Calculated properties

crystal	case	functional	remark	Hf 4f7/2 chemical shift referenced to the substrate's own Hf 4f7/2 line [eV]
bare monoclinic HfO2(001)	surface Hf atom (bonded to 5 O, and to F of the adsorbate; 0.9 Å below the adsorbate-free surface's top heavy atom; one of 3 alike) beside reacted ClF3 (split into ClF (on O) and 2 × F (on Hf)), coverage 0.95 per nm²	PBEsol ΔSCF on r2SCAN+rVV10 geometries	its lab check passed, but had no case like this; the surface is metastable, as it has a lower form; other products may be lower; less sure for a transition metal in a compound	0.19